Simulation summary

Q: What does harmonic transition-state theory on optB88-vdW//rev-vdW-DF2 give for the reaction IrF2* → IrF* + F* on Ir(111) (remark: the same calculation in rev-vdW-DF2 missed its lab check on barriers)?
A: The lg(k$_{fwd}$/s⁻¹) at 200 °C is 10.8, the lg(k$_{fwd}$/s⁻¹) at 300 °C is 11.0, the lg(k$_{fwd}$/s⁻¹) at 400 °C is 11.2 and the log10 k$_b$ (s⁻¹ per site, unit coverages) at 300 °C is 8.4.

Q: What does harmonic transition-state theory on r2SCAN+rVV10//rev-vdW-DF2 give for the reaction tmm* → CH2C(CH)CH2* + H* on Ru(10-11) (tmm: trimethylenemethane) (remark: the same calculation in rev-vdW-DF2 missed its lab check on barriers)?
A: The lg(k$_{fwd}$/s⁻¹) at 200 °C is 9.0, the lg(k$_{fwd}$/s⁻¹) at 300 °C is 9.7, the lg(k$_{fwd}$/s⁻¹) at 400 °C is 10.3 and the log10 k$_b$ (s⁻¹ per site, unit coverages) at 300 °C is 6.9.

Task: estimate the harmonic transition-state theory on RPBE//rev-vdW-DF2 result for the reaction SiClI2* → SiI2* + Cl* on Ni/Si-terminated NiSi(111).
Answer: lg(k$_{fwd}$/s⁻¹) at 200 °C 10.3, lg(k$_{fwd}$/s⁻¹) at 300 °C 10.7 and lg(k$_{fwd}$/s⁻¹) at 400 °C 11.0

Q: What does harmonic transition-state theory on r2SCAN+rVV10//rev-vdW-DF2 give for the reaction MoOI4* → MoI4* + O* on Mo(321) (remark: the same calculation in rev-vdW-DF2 missed its lab check on barriers; only an estimate, as no saddle converged; further bonds break past the saddle)?
A: The lg(k$_{fwd}$/s⁻¹) at 200 °C is 11.3, the lg(k$_{fwd}$/s⁻¹) at 300 °C is 11.5, the lg(k$_{fwd}$/s⁻¹) at 400 °C is 11.7, the log10 k$_b$ (s⁻¹ per site, unit coverages) at 300 °C is 9.0 and the log10 of the fraction of gas-phase collisions with the surface that lead to reaction at 300 °C is 0.0.

Task: estimate the harmonic transition-state theory on rev-vdW-DF2 result for the step in which adsorbed CH$_2$CHCHCH$_2$ and adsorbed O react to give adsorbed CH$_2$CHCHCH and adsorbed OH on Rh(111) (remark: this method missed its lab check on barriers).
Answer: log10 of the forward rate constant in s⁻¹ at 200 °C, per site at unit coverages -0.1, log10 of the forward rate constant in s⁻¹ at 300 °C, per site at unit coverages 2.2, log10 of the forward rate constant in s⁻¹ at 400 °C, per site at unit coverages 3.9 and log10 k$_b$ (s⁻¹ per site, unit coverages) at 300 °C 3.4

Q: What does harmonic transition-state theory on optB88-vdW//rev-vdW-DF2 give for splitting of cyclo[CH(SiCl)CHCHCHCH]* into cyclopentadienyl* and SiCl* on C54-type TiSi$_2$(111) with Si termination (remark: the same calculation in rev-vdW-DF2 missed its lab check on barriers)?
A: The lg(k$_{fwd}$/s⁻¹) at 200 °C is 4.7, the lg(k$_{fwd}$/s⁻¹) at 300 °C is 6.1 and the lg(k$_{fwd}$/s⁻¹) at 400 °C is 7.1.

Q: What does harmonic transition-state theory on optB88-vdW//rev-vdW-DF2 give for the reaction Rh(acac)(CO)2* → Rh(acac)(CO)* + CO* on Al/Rh-terminated RhAl(110) (acac: acetylacetonate) (remark: the same calculation in rev-vdW-DF2 missed its lab check on barriers)?
A: The lg(k$_{fwd}$/s⁻¹) at 200 °C is 9.2, the lg(k$_{fwd}$/s⁻¹) at 300 °C is 10.1, the lg(k$_{fwd}$/s⁻¹) at 400 °C is 10.7, the log10 k$_b$ (s⁻¹ per site, unit coverages) at 300 °C is 2.2 and the log10 of the fraction of gas-phase collisions with the surface that lead to reaction at 300 °C is 0.0.

Q: What does harmonic transition-state theory on rev-vdW-DF2 give for the reaction Sc(Me-amd)Cp2* + H* → ScCp2* + HMe-amd* on Al/Sc-terminated Al3Sc(111) (HMe-amd: N,N'-dimethylacetamidine, Me-amd: N,N'-dimethylacetamidinate) (remark: this method missed its lab check on barriers; only an estimate, as no saddle converged)?
A: The log10 of the forward rate constant in s⁻¹ at 200 °C, per site at unit coverages is -15.1, the log10 of the forward rate constant in s⁻¹ at 300 °C, per site at unit coverages is -10.2, the log10 of the forward rate constant in s⁻¹ at 400 °C, per site at unit coverages is -6.7 and the log10 k$_b$ (s⁻¹ per site, unit coverages) at 300 °C is -6.8.